{"formula": "ZrAuZn3", "sg": "P21/m", "xc": "r2SCAN", "mean Bader charge (Zr) [e]": 1.48, "mean Bader charge (Au) [e]": -0.92, "mean Bader charge (Zn) [e]": -0.19}